First-principles data

HSE06 run on diamond cubic Si (Fd-3m), B on Si's site next to interstitial Li, in its lowest form at each charge finished: relaxation volume (charge 0) = -11.7 Å³, slope of the formation energy with tensile biaxial strain in the (001) plane (charge 0) = 90 meV/%, slope of the formation energy with tensile strain under uniaxial stress along [110] (charge 0, minimum over orientations) = 35 meV/%, slope of the formation energy with tensile strain under uniaxial stress along [110] (charge 0, maximum over orientations) = 50 meV/%
PBE0-D3(BJ)//ωB97X-D3(BJ) run on reaction SiH3(OAc)(g) → SiH3(g) + OAc(g) (remark: not checked against measurements) finished: bond dissociation energy at 0 K = 4.56 eV
ωB97M-V//PBE0-D3(BJ) run on gas-phase reaction AlH2(NCO) → AlH + HNCO (remark: not checked against measurements) finished: reaction enthalpy at 298 K = 255.0 kJ/mol, Gibbs energy of reaction at 298 K and 1 bar = 215 kJ/mol, Gibbs energy of reaction at 500 K and 1 bar = 187 kJ/mol, Gibbs energy of reaction at 700 K and 1 bar = 159 kJ/mol
PBEsol ΔSCF on r2SCAN+rVV10 geometries run on bare Ir(111), C atom (bonded to 3 H and C) of intact adsorbed EtCOOH, coverage 0.98 per nm² (remark: not checked against measurements; the hole is probably overscreened in this small cell) finished: core-level C 1s binding-energy shift (relative to C bonded to 3 H and C in gaseous EtCOOH, after adding the adsorbate-free surface's work function) = -0.12 eV